{"formula": "3C-SiC", "case": "Sn_C, defect charge +2, spin magnetic moment 2 μB", "xc": "DFT (PBEsol)", "remark": "rough, as its electronic state depends on the k-points", "tin–silicon distance for the 4 closest silicon neighbors [Å]": 2.34, "harmonic tin–silicon stretch constant for the 4 closest silicon atoms [eV/Å²]": 13.2}